Simulation summary

hydroxylated (-111) face of monoclinic-phase HfO2 bearing 2.3 terminal and 2.3 bridging OH groups per square nanometer, surface Hf atom (bonded to 6 O, and to Cl of the adsorbate; 1.9 Å below the adsorbate-free surface's top heavy atom; one of 2 alike) beside intact adsorbed SnCl4, surface coverage 0.76 nm⁻² / PBEsol ΔSCF on r²SCAN+rVV10 geometries (remark: its lab check passed, but had no case like this; a bond of the surface opens; less sure for a transition metal in a compound) / hafnium 4f7/2 core-electron binding energy shift (ΔCEBE) from the same level in the substrate -0.01 eV